Simulation summary

We ran r2SCAN on Ru$_{5}$Al$_{4}$Sn in P4/mmm and found that its electrons per atom (filled shells, Sn 5p) is 2.5 and its band centre from the Fermi level (filled shells, Sn 5p) is -4.63 eV.

When K4Np3VS8 in R-3m is calculated with r2SCAN+rVV10, the energy of formation is -1.78 eV per atom.

We ran GW (G0W0@r2SCAN) on PdHfF$_{6}$ in Fm$\bar{3}$m and found that its computed least direct gap is 6.13 eV, its quasiparticle weight at valence top is 0.76 and its quasiparticle weight at conduction bottom is 0.73.

When MgZrGa$_{2}$ in P4/mmm is calculated with r2SCAN, the mean Bader basin volume (Mg) is 6.0 Å³, the mean Bader basin volume (Zr) is 17.6 Å³ and the mean Bader basin volume (Ga) is 23.9 Å³.